According to r2SCAN on HSE06 geometries, the N-vacancy pair (N_{O}–V_{O}) in A-lanthanum(III) oxide (charge 0, spin 1/2, on the O site with 6 La at a mean 2.73 Å and the O site with 4 La at a mean 2.39 Å, about Cs symmetry, nucleus: La with 1 N at 2.33 Å and 5 O at 2.33 to 2.84 Å, 4.09 Å from the atom with the most spin, mean of 2 alike) (remark: the isotropic part lacks core polarization) has an isotropic hyperfine constant a_iso of ¹³⁹La of 125 MHz and an anisotropic ¹³⁹La hyperfine coupling constant b (A∥ = a + 2b) of 19.2 MHz.